indium zinc oxide (amorphous, 2 In per 1 Zn), O atom (bonded to 1 In and 2 Zn at 1.90 to 2.13 Å), defect-free, quenched sample 3
functional: r2SCAN with semicore states
remark: such values missed their lab check; a learned potential made the glass
NQCC C_Q for ¹⁷O: 4.25 MHz

cubic CoSi (cobalt monosilicide) [#198], B20 structure, in tension along [100], other stresses relaxed
functional: GGA-PBEsol
remark: the same calculation in r2SCAN missed its lab check
tensile σ_ideal (first true-stress peak): 25.4 GPa

parallel GaSe-type AlSe/PtSe2 heterobilayer (AlSe on top) in AbC/AbbA stacking, sites lettered from the bottom, anions in capitals, strained to a common lattice
functional: HSE06 on r2SCAN+rVV10 geometries
remark: not checked against measurements
valence band edge vs. the vacuum level above the top surface (at 0.24 of the way along Γ→K): -5.828 eV
layer 1 character of the valence-band maximum (bottom layer = 1): 67 %
layer 2 character of the valence-band maximum (bottom layer = 1): 33 %
CBM energy vs. the upper vacuum level (at 0.48 of Γ→M): -3.989 eV
CBM weight on layer 1 from the bottom: 97 %
CBM weight on layer 2 from the bottom: 3 %

clean Co(0001) surface, band of the Mo-O stretch of O bonded to two Co and Mo (one mode per cell) at the reacting site after the step MoO2Cl2 → MoOCl2* + O*, 0.8 nm² cell
functional: rev-vdW-DF2
remark: not checked against measurements; the product may have lower forms
surface-normal component of the infrared intensity per cell: 0.0 km/mol

3C-carborundum, Rh_{Si}, 3C polytype, charge -1, spin 1, about Cs symmetry, nucleus: Si with 4 C at 1.87 to 1.90 Å, 3.08 Å from the atom with the most spin, mean of 2 alike
functional: r2SCAN on HSE06 geometries
remark: the ground state is unsure; the isotropic part lacks core polarization
isotropic HFCC of ²⁹Si: -1.79 MHz
silicon-29 dipolar hyperfine coupling constant (A∥ − A_iso)/2: -0.27 MHz

a shorted capacitor of polar (Pca21) Hf0.5Zr0.5O2 (001) between N-ended TiN(111) electrodes, 8 cation planes thick, ordered alloy, rock-salt TiN strained to fit the film, abrupt single-domain model, polarization counted from cubic fluorite, with 1/2 H added for each outermost cation at its top interface, polarized toward the top interface
functional: PBEsol with a finer k-mesh on r2SCAN+rVV10 geometries
remark: the same calculation in HSE06 missed its lab check; an electrode reconstructed
electron barrier height for polarization directed away from the interface: 2.34 eV
conduction-band offset from the electrode Fermi level (P toward the interface): 3.58 eV
hole Schottky barrier height with polarization pointing away from the interface: 1.73 eV
hole Schottky barrier height with polarization pointing toward the interface: 0.49 eV

wurtzite BeO [P63mc], Au on Be's site
functional: DD-RSH-CAM
remark: the carriers may be the host's own; a charge may not be stable; a further charge may be stable; this method missed its lab check
most positive stable charge state: 3 e

clean Cu(111) surface, intact adsorbed SiH3(NMe2), coverage 1.14 per nm²
functional: r2SCAN on r2SCAN+rVV10 geometries
WF after adsorption: 3.84 eV

wurtzite AlN [P63mc], Si on Al's site next to Y on Al's site, charge 0, spin 1/2, about C1 symmetry, nucleus: Y with 5 N at 2.15 to 2.92 Å, part of the defect, 2.96 Å from the atom with the most spin
functional: r2SCAN on HSE06 geometries
remark: the isotropic part lacks core polarization
isotropic part of the ⁸⁹Y hyperfine tensor: -23.7 MHz
axial component b of the ⁸⁹Y hyperfine tensor (where A∥ = a + 2b): -10.3 MHz

CuAu-I ordered InGaAs2 [P-4m2], Cr on Ga's site, an ordered alloy, in its lowest form at each charge
functional: DD-r2SCAN
remark: not checked against measurements
(0/−) level relative to the valence band maximum: 0.51 eV
pressure coefficient of the (0/-1) transition level relative to the valence band maximum: 14 meV/GPa
d(E_C − E_T)/dp, 0/-1 level: 86 meV/GPa

gaseous GeMe3(NiPr2), name: (diisopropylamino)trimethylgermane
functional: ωB97M-V without VV10//ωB97X-D3(BJ)
remark: not checked against measurements
isotropic static electronic polarizability: 22.3 Å^3

freestanding (100)-oriented tetragonal Hf0.5Zr0.5O2 (P42/nmc) thin film with a thickness of 8 cation layers, indexed on a 3.6 × 3.6 × 5.2 Å cell, Hf and Zr in alternate planes, with 1 × (O added as a peroxide) on each face per 37 Å² cell
functional: r2SCAN+rVV10
remark: the same calculation in HSE06 missed its lab check; it may have no barrier to the lower form; only metastable; the k-mesh can miss a band edge
IP (bulk VBM, higher-vacuum-level side): 7.03 eV
bulk-referenced ionization potential on the side with the lower vacuum level: 7.00 eV

α-quartz SiO2 [P3221], interstitial K, charge 0, spin 1/2, about C1 symmetry, nucleus: O with 2 Si at 1.61 to 1.74 Å and 1 K at 2.40 Å, 1.74 Å from the atom with the most spin
functional: HSE
remark: this charge is never the stable one
N_p↑ − N_p↓ in the atom's PAW sphere: 0.010 electrons

a shorted capacitor of polar (Pca21) ZrO2 (001) between W(110) electrodes, 8 cation planes thick, bcc W strained to fit the film, abrupt single-domain model, polarization counted from cubic fluorite, with 1/2 O removed for each outermost cation at its top interface, polarized away from the top interface
functional: TASK on r2SCAN+rVV10 geometries
remark: not checked against measurements
electron barrier shift ΔΦ_e at the upper interface (nonstoichiometric minus stoichiometric): -0.23 eV

the gas-phase dissociation MoCl5(thf)⁻ → MoCl4(thf) + Cl⁻, thf: tetrahydrofuran
functional: ωB97M-V//ωB97X-D3(BJ)
remark: not checked against measurements; far from the other functionals
ΔE of dissociation at 0 K: 2.09 eV

ferroelectric lithium metatantalate [#161], Rh_{Li}, with the pure elements as reservoirs
functional: rev-vdW-DF2 with HSE06 band edges
remark: not checked against measurements
defect formation energy at mid-gap: 3.45 eV
thermodynamically stable charge state at E_F = E_VBM + E_g/2: 2 e

β-Si3N4(0001) with 6.0 NH2 and 6.0 NH per nm², band of the Si-N stretch of NH2 bonded to Si (mixed with the motion of the slab's own bonds; the lower in wavenumber of 2 such; one mode per cell) at the reacting site after the step N-H* + Hf(NEtMe)4 → N-Hf(NEtMe)3* + HNEtMe, 1.5 nm² cell
functional: GGA-PBEsol
remark: such values missed their lab check in r2SCAN+rVV10; the product may have lower forms; less sure, as it couples to atoms that were held
harmonic frequency: 792 cm-1

zincblende Ge0.5Si0.5, Au_{i}, ordered model, charge +1
functional: GGA-PBEsol
Au–Si distance to the 3 nearest Si neighbors: 2.45 Å
Au–Ge distance to the 3 nearest Ge neighbors: 2.56 Å

indium zinc oxide (amorphous, 1 In per 2 Zn), O atom (bonded to 1 In and 3 Zn; 3.29 Å from the defect) at an O vacancy with one H 2.9 Å away (charge -1; as H on metal; the missing O was bonded to 4 Zn; the metals nearest to the vacant site are Zn at 1.5 Å, Zn at 1.6 Å, Zn at 1.8 Å, Zn at 2.3 Å and Zn at 3.2 Å)
functional: r²SCAN
remark: not checked against measurements; a learned potential made the glass; it may ionize in a larger cell; metals trap two of the electrons, and in HSE06 such forms are almost never as stable as charge +1; without the cell's charged background, about 0.2 eV higher per unit of positive charge; with the core hole its sign may differ
initial-state ΔBE(O 1s) vs. the O mean in the defect-free film: -0.48 eV
initial-state ΔBE(O 1s) vs. the same atom without the defect: 0.01 eV

a shorted capacitor of polar (Pca21) Hf0.5Zr0.5O2 (111) between Pt(111) electrodes, 10 cation planes thick, ordered alloy, fcc Pt strained to fit the film, abrupt single-domain model, polarization counted from cubic fluorite
functional: r2SCAN+rVV10
remark: not checked against measurements; an electrode reconstructed
E_z in the film (+z along the out-of-plane polarization): -0.1 MV/cm

the reaction HCHO* → HCO* + H* on Ru(0001) precovered with 1.3 dmbd per nm², 1.59 nm² cell, dmbd: 2,3-dimethylbutadiene
functional: RPBE//rev-vdW-DF2
barrier height from the adsorbed reactant to the transition state: 0.18 eV

gas-phase addition MoO2(acac)2 + Si2H6 → MoO(SiH3O)(SiH3)(acac)2, acac: acetylacetonate
functional: ωB97X-D3(BJ)
remark: a species has a lower, rearranged form
partial charge on the product's molybdenum atom (Hirshfeld scheme): 0.78 e
Si Hirshfeld charge (reaction site, product): 0.32 e

beta-gallia, Li_{Ga}-Fe_{Ga} pair, charge 0, spin 5/2, on the Ga site with 4 O at a mean 1.84 Å and the Ga site with 6 O at a mean 2.00 Å, about C1 symmetry, nucleus: Fe with 6 O at 1.73 to 2.11 Å, part of the defect and with the most spin
functional: HSE
remark: transition-metal guests' couplings missed their lab check; the orbital term is left out, and may be large
⁵⁷Fe Fermi contact coupling: -14.8 MHz
⁵⁷Fe dipolar hyperfine parameter A_dip (A∥ = A_iso + 2A_dip): -3.35 MHz

amorphous SiO2 (OH/Si = 1/6, modeled as Si36O75H6), reaction Si-OH + CH3OH → Si-OCH3 + H2O of one molecule with one Si-OH bond, at one 1.61 Å bond picked as typical, with the attacked Si bonded to 4 O, and the leaving O to 1 H and 1 Si at an angle of 122° to the bond
functional: transition-state theory on r2SCAN+rVV10
remark: not checked against measurements; the glass is a bond-switching model; the highest of 2 saddles; no tunnelling or back reaction
base-10 logarithm of the ZPE-inclusive rate prefactor in s⁻¹ at 900 °C: 12.1